## SiH3SiHSiH3 on Co/Si-terminated CoSi(100) with 3.2 Me-amd nm⁻² preadsorbed, 1.56 nm² cell, Me-amd: N,N'-dimethylacetamidinate
rev-vdW-DF2 results
remark: this method missed its lab check on clean surfaces; the layer has a lower arrangement that the search missed; the clean surface's cell may differ in width
adsorption energy difference from the bare surface (positive if weaker): 3.72 eV

## a single Zr adatom at an A step (with a square microfacet) of Hf(0001)
transition-state theory on PBEsol results
remark: the same calculation in r2SCAN+rVV10 missed its lab check on barriers; the prefactor is assumed, and may be tenfold off
Γex per path for step descent at 25 °C: 1000 s⁻¹
Γex per path for step descent at 100 °C: 82000 s⁻¹
Γex per path for step descent at 250 °C: 1.2e+07 s⁻¹
Γex per path for step descent at 400 °C: 2e+08 s⁻¹

## O_N at an interfacial N dangling bond with Si2Ga back-bonds in Si3N4 on the polar faces of GaN, 1.3 Å into the amorphous Si3N4 from interface 1, the Ga face, (0001), of GaN against Si3N4
HSE06 hybrid DFT results
remark: one site in one model
total spin magnetic moment (q = 0): 0.00 μB
nearest-neighbor distance of the O atom, to Si, charge state 0: 1.671 Å
net atomic charge on the O atom from IAO population analysis, charge state 0: -0.85 e

## scission of surface-bound Al(CH3)2 into surface-bound Al(CH3) and CH3 on Co(0001)
rev-vdW-DF2 results
remark: this method missed its lab check
Ea from the adsorbed reactant: 0.02 eV

## clean TiN(100) slab, band of the Hf-Cl stretch of Cl bonded to Hf and Ti (2 modes per cell) at the reacting site after the step HfCl4 → HfCl3* + Cl*, 1.2 nm² cell
r2SCAN+rVV10 results
remark: such values missed their lab check in r2SCAN+rVV10; the product may have lower forms; less sure, as it couples to atoms that were held
intensity-weighted centroid of the harmonic frequencies: 343 1/cm

## homogeneous gas-phase ligand exchange Ta(N(CH3)2)5 + SiH2Cl2 → Ta(N(CH3)2)4Cl + SiH2ClN(CH3)2
ωB97M-V//ωB97X-D3(BJ) results
remark: not checked against measurements
ΔHr(T = 298 K): -73.9 kJ/mol
ΔrG(100 °C, 1 bar): -89.4 kJ/mol
ΔrG(200 °C, 1 bar): -92.2 kJ/mol
ΔrG(300 °C, 1 bar): -94.8 kJ/mol
ΔrG(400 °C, 1 bar): -97.2 kJ/mol

## c-diindium trioxide, W_In-Ga_In pair, in its lowest form at each charge
HSE06 hybrid DFT results
remark: an unsure charge correction; not checked against measurements
relaxation volume of the defect with charge +3, electron chemical potential at the VBM: -7.1 Å3
V_rel (q = +3, EF = CBM): 10.7 Å3

## reaction Ti(CH3)Cp2* → Ti(CH3)(Cp)* + (Cp)* on Si-terminated TiSi(210) (axes b < c < a)
harmonic transition-state theory on RPBE//rev-vdW-DF2 results
remark: the barrier may be too low, as DFT didn't follow the whole path
log10 of the forward rate constant in s⁻¹ at 200 °C: 7.4
log10 of the forward rate constant in s⁻¹ at 300 °C: 8.4
log10 of the forward rate constant in s⁻¹ at 400 °C: 9.1
300 °C reverse rate constant per site at unit coverages, log10(k/s⁻¹): 1.1

## amorphous In-Zn oxide (In:Zn = 5:1), In atom (bonded to 5 O at 2.11 to 2.28 Å), defect-free, quenched sample 3
r2SCAN with semicore states results
remark: such values missed their lab check, which had only other elements; a learned potential made the glass
¹¹⁵In NMR quadrupolar coupling parameter C_Q: 330 MHz

## wurtzite AlN (P63mc), S on N's site next to Ti on Al's site, in its lowest form at each charge
DD-r2SCAN results
remark: not checked against measurements
Ω_rel at q = 0: 17.5 Å3
strain derivative of the formation energy in charge state 0 under tensile biaxial strain in the (001) plane: -421 meV/%
slope of defect formation energy vs. axial tensile strain, uniaxial stress in the [100] direction, q = 0: -150 meV/%

## B migration (inward) at NbSi2(10-12) (Si termination), 1.0 B atoms/nm², from its most stable site up to 2.15 Å deep to that 2.15 to 4.3 Å deep
r2SCAN+rVV10 on rescaled rev-vdW-DF2 geometries results
remark: not checked against measurements; a lower minimum on the outer side makes the barrier from there higher; the saddle leads to a state with a displaced host atom; not the effective barrier, as the route passes a lower minimum that would trap the atom
saddle-point energy relative to the initial site, ZPE not included: 1.63 eV

## the aqueous equilibrium [Cd(C6H4O2)(H2O)3] + C6H4O2²⁻ ⇌ [Cd(C6H4O2)2(H2O)2]²⁻ + H2O, ligand, in any protonation state: catecholate
PBE0-D3(BJ)/SMD//B3LYP-D4 with 12 explicit outer waters results
remark: the same calculation in ωB97M-V/SMD missed its lab check; the method's mean absolute error on like measurements is 3.3 log units
log stability constant (log₁₀ K) at 25 °C: 5.6

## the reaction Mo(PF3)6* → Mo(PF3)5* + PF3* on Si-terminated tetragonal MoSi2(112) precovered with 3.6 CH3 per nm², 1.65 nm² cell
rev-vdW-DF2 results
remark: this method missed its lab check on clean surfaces' barriers; the barrier may be too high, as the path starts above the reactants' lowest state; only an estimate, as no saddle converged
Ea from the adsorbed reactant: 1.80 eV
saddle-point energy with respect to the gaseous reactant: 1.26 eV
ΔETS relative to the clean surface (gas-phase reference for both): 0.43 eV

## free-standing (010) slab of polar orthorhombic (Pca21) Hf0.5Zr0.5O2 with 6 cation layers, polar axis c, Hf and Zr in alternate planes, with 2 H2O taken up on each face per 27 Å² cell
HSE06 on r2SCAN+rVV10 geometries results
remark: not checked against measurements; the bare film is only metastable; sensitive to the arrangement of H
change in ionization potential relative to the bare film (from the bulk VBM, averaged over both surfaces): -0.46 eV

## a-Nb2O5, reaction Nb-O + NH3 → Nb-NH2 + H-O of one molecule with one Nb-O bond, at one 1.86 Å bond picked for a low product, with the attacked Nb bonded to 5 O, and the leaving O to 2 Nb at an angle of 110° to the bond
transition-state theory on r2SCAN+rVV10 results
remark: not checked against measurements; a learned potential made the glass; other bonds change too; the search is unsure in glasses with a metal; the attacked bond doesn't fully break; counted from a lower form of the glass; no tunnelling or back reaction
log₁₀ of the pseudo-first-order rate constant per bond in s⁻¹, in equilibrium with gas at 1 bar and 400 °C: 3.3
log₁₀ of the pseudo-first-order rate constant per bond in s⁻¹, in equilibrium with gas at 1 bar and 900 °C: 3.9

## hydroxylated α-Al2O3(0001) surface bearing 15.3 bridging OH per nm², reaction O-H* + Ge2H6 → O-GeH3* + GeH4 (first ligand exchange; GeH3 = germyl), 1.37 nm² cell
rev-vdW-DF2//r2SCAN+rVV10 results
remark: r2SCAN+rVV10 missed its lab check on barriers
activation energy from the adsorbed state: 1.75 eV
ETS relative to the separated reactants: 1.39 eV
reverse barrier from the adsorbed products: 1.43 eV
overall kinetic barrier (largest E_later − E_earlier over all pairs of states, counting desorption): 1.75 eV